[PBEsol on r2SCAN+rVV10 geometries] NaTaO3 perovskite, (001) film at -3% biaxial strain, space group Pna21, pseudocubic axes a ≤ b (remark: not checked against measurements): mean Born dynamical charge of sodium in the a direction = 1.05 e, average Born effective charge of Na along the b axis = 1.05 e, mean Born effective charge Z*_cc of Na = 1.07 e, mean Born dynamical charge of tantalum in the a direction = 8.13 e, average Born effective charge of Ta along the b axis = 8.13 e, mean Born effective charge Z*_cc of Ta = 7.86 e